{"formula": "manganese-doped SiGe (F-43m) with a dopant concentration of 7.3×10²⁰ atoms/cm³ (3.12% of the silicon replaced)", "case": "ordered alloy, periodic array of neutral dopants, at the undoped r2SCAN lattice, no spin-orbit coupling", "xc": "r2SCAN", "remark": "not checked against measurements; its carriers are neither clearly free nor bound", "CBM energy of the doped crystal relative to the pristine CBM, after alignment at the host cores [eV]": 0.056, "spectral weight retained by the conduction band edge [%]": 91, "projection of the CBM state onto Mn [%]": 6.5, "energy of the minority-spin conduction band edge relative to the majority-spin edge [eV]": -0.072}